Computed values

the reaction CH3CH(CH3)OH* → CH3CH(CH3)O* + H* on Mo(110) precovered with 2.3 (EtCp) per nm², 1.75 nm² cell | rev-vdW-DF2 (remark: this method missed its lab check on clean surfaces' barriers; any barrier to entering the layer is left out) | energy of the transition state relative to the gas-phase reactant: -0.35 eV
the reaction BH2F* → BH2* + F* on Ir(100) | rev-vdW-DF2 (remark: this method missed its lab check; the path may rise further; only an estimate, as no saddle converged; a reactant or product has no intact minimum; further bonds break past the saddle) | energy of the transition state relative to the gas-phase reactant: -0.11 eV